Simulation summary

PBEsol on HSE06 geometries gives a Ta–vacancy defect pair (Ta_Zr–V_O) in m-zirconia (charge 0, spin 1/2, on the O site with 4 Zr at a mean 2.21 Å, about C1 symmetry, nucleus: Zr with 6 O at 2.08 to 2.22 Å, 3.34 Å from the atom with the most spin) (remark: not checked against measurements) a ⁹¹Zr quadrupole coupling constant CQ of -42.0 MHz.